r²SCAN+rVV10 with HSE06 band edges gives the VN(100)/1L MoSe₂ junction (remark: this method failed a lab check: a barrier's change between two contacts, against spectra) an n-type SBH of 0.348 eV and a p-type SBH of 1.46 eV.